Calculated properties

β-N4Si3, chromium at the silicon position, total spin moment of 3 μB in the -1 charge state and 4 μB in the -2 charge state
functional: r2SCAN + one-dimensional multiphonon theory with HSE06 coupling
remark: such values missed their lab check badly, and real capture can be far faster
σn(T = 300 K) for direct multiphonon capture of an electron at a defect of charge -1: 7.7e-20 cm²

diamond cubic Si (Fd-3m), interstitial Cu, net spin 0 μB at charge +1 and 1 μB at charge 0
functional: HSE06 + one-dimensional multiphonon theory
remark: depends on the cell's size; other routes probably dominate; such values missed their lab check badly, and real capture can be far faster
σn(T = 300 K) for direct multiphonon capture of an electron at a defect of charge +1: 4.1e-15 cm²
σn(T = 150 K) for direct multiphonon capture of an electron at a defect of charge +1: 5.2e-15 cm²
σn(T = 450 K) for direct multiphonon capture of an electron at a defect of charge +1: 4.1e-15 cm²
nonradiative electron capture coefficient at 300 K, direct multiphonon emission, for a center initially in charge state +1: 8.4e-08 cm³/s
activation energy of the electron capture cross-section near 300 K, charge state +1: 0.00 eV

m-HfO2, iridium at the hafnium position, total spin moment of 0 μB in the -1 charge state and 1 μB in the -2 charge state
functional: HSE06 + one-dimensional multiphonon theory
remark: a lower electronic state was found; one charge is never the lowest (negative U); the carrier changes its orbital on the way; one vibration describes it poorly; the host also self-traps holes; from an extrapolated curve; other routes probably dominate; such values missed their lab check badly, and real capture can be far faster
hole-capture cross section of the -2 charge state at 300 K, direct multiphonon process: 7.6e-24 cm²
hole-capture cross section of the -2 charge state at 150 K, direct multiphonon process: 1.6e-24 cm²
hole-capture cross section of the -2 charge state at 450 K, direct multiphonon process: 4.7e-23 cm²
nonradiative hole capture coefficient at 300 K, direct multiphonon emission, for a centre initially in charge state -2: 5e-17 cm³/s
Ea of the hole-capture cross-section σp(T) around 300 K (initial charge state q = -2): 0.09 eV

4H-SiC (P63mc), interstitial Co, net spin 2 μB at charge +1 and 1 μB at charge 0, in a metastable form at charge 0
functional: r2SCAN + one-dimensional multiphonon theory with HSE06 coupling
remark: one charge is never the lowest (negative U); one vibration describes it poorly; from an extrapolated curve; other routes probably dominate; such values missed their lab check badly, and real capture can be far faster
σn(T = 300 K) for direct multiphonon capture of an electron at a defect of charge +1: 3.9e-14 cm²

alpha-quartz O2Si (P3221), gallium-hydrogen pair (Ga_Si–H_i), total magnetization (μB): 1 for q = -1, 0 for q = -2, metastable minimum for q = -1
functional: r2SCAN + one-dimensional multiphonon theory with HSE06 coupling
remark: one charge is never the lowest (negative U); the pair isn't bound at some charges; one vibration describes it poorly; the repulsion is overstated; depends on where the coupling is taken; such values missed their lab check badly, and real capture can be far faster
σn(T = 300 K) for direct multiphonon capture of an electron at a defect of charge -1: 2.6e-19 cm²

sapphire (Al2O3), iridium at the aluminum position, total spin moment of 1 μB in the -3 charge state and 0 μB in the -4 charge state
functional: HSE06 + one-dimensional multiphonon theory
remark: one charge is never the lowest (negative U); an unsure charge correction; one vibration describes it poorly; the repulsion is overstated; such values missed their lab check badly, and real capture can be far faster
σn(T = 300 K) for direct multiphonon capture of an electron at a defect of charge -3: 9.9e-19 cm²
σn(T = 150 K) for direct multiphonon capture of an electron at a defect of charge -3: 2.8e-20 cm²
σn(T = 450 K) for direct multiphonon capture of an electron at a defect of charge -3: 4.8e-18 cm²
nonradiative electron capture coefficient at 300 K, direct multiphonon emission, for a center initially in charge state -3: 1.9e-11 cm³/s
activation energy of the electron capture cross-section near 300 K, charge state -3: 0.11 eV

c-In2O3, chromium at the indium position, 6-fold O-coordinated In site, mean distance 2.19 Å, total magnetic moment 2 μB for q = +1 and 3 μB for q = 0, metastable configuration for q = 0
functional: r2SCAN + one-dimensional multiphonon theory with HSE06 coupling
remark: the host also self-traps holes; from an extrapolated curve; such values missed their lab check badly, and real capture can be far faster
hole-capture cross section of the 0 charge state at 300 K, direct multiphonon process: 7.5e-16 cm²

HfZrO4 (Pc), Ga on Hf's site, net spin 1 μB at charge 0 and 0 μB at charge -1
functional: HISS + one-dimensional multiphonon theory with HSE06 coupling
remark: the same atoms are lower as another defect; the host also self-traps holes; near or past the s-wave limit, so it only shows fast capture; such values missed their lab check badly, and real capture can be far faster
hole-capture cross section of the -1 charge state at 300 K, direct multiphonon process: 3.6e-13 cm²

GaN, platinum at the gallium position, total spin moment of 3 μB in the 0 charge state and 2 μB in the -1 charge state
functional: HISS + one-dimensional multiphonon theory with HSE06 coupling
remark: the carrier changes its orbital on the way; from an extrapolated curve; such values missed their lab check badly, and real capture can be far faster
σn(T = 300 K) for direct multiphonon capture of an electron at a defect of charge 0: 3.1e-17 cm²

InP, gallium at the phosphorus position, total magnetization (μB): 0 for q = +4, 1 for q = +3, metastable minimum for q = +3
functional: DD-r2SCAN + one-dimensional multiphonon theory with HSE06 coupling
remark: it has rearranged away from the named sites; one charge is never the lowest (negative U); such values missed their lab check badly, and real capture can be far faster
hole-capture cross section of the +3 charge state at 300 K, direct multiphonon process: 2.1e-18 cm²

GaP, ruthenium at the gallium position, total spin moment of 1 μB in the 0 charge state and 2 μB in the -1 charge state
functional: r2SCAN + one-dimensional multiphonon theory with HSE06 coupling
remark: the spin is unsure; from an extrapolated curve; other routes probably dominate; such values missed their lab check badly, and real capture can be far faster
σn(T = 300 K) for direct multiphonon capture of an electron at a defect of charge 0: 3.5e-20 cm²

baddeleyite (O2Zr), ruthenium at the zirconium position, total spin moment of 2 μB in the +2 charge state and 3 μB in the +1 charge state
functional: HISS + one-dimensional multiphonon theory with HSE06 coupling
remark: the spin is unsure; a lower electronic state was found; the host also self-traps holes; such values missed their lab check badly, and real capture can be far faster
hole-capture cross section of the +1 charge state at 300 K, direct multiphonon process: 5.5e-19 cm²